{"compound": "SiH2Cl2* scission to SiH2Cl* + Cl* on Si-terminated NbSi2 (10-12) precovered by 9.1 Cl nm⁻²", "system": "1.53 nm² cell", "method": "rev-vdW-DF2", "remark": "not checked against measurements; the surface itself rearranges; the layer rearranges into a lower form than its reference; an adsorbed state may be short-lived; it may split as it lands; the layer rearranges into a higher form than its reference, and a lower one may exist; the layer has a lower arrangement that the search missed; the search may have missed a lower arrangement of the layer; may include a further rebuilding of the surface", "reaction energy (each species adsorbed separately) [eV]": 0.11}